Li3Ge (R-3m, No. 166) by DFT (r2SCAN) → density 2.57 g/cm³, energy above competing phases 73 meV/atom, cohesive energy 2.46 eV/atom, states at Fermi level 0.26 per eV per atom